First-principles data

Q: What does rSCAN give for NiIr3 [Pm-3m] (remark: doubtful)?
A: The enthalpy of mixing ΔH_mix with respect to pure Fm-3m iridium and Fm-3m nickel is 72.89 meV per atom.